When tetragonal strontium hafnium oxide (P4mm) is calculated with r2SCAN meta-GGA (remark: doubtful), the V/N is 13.8 Å³/atom.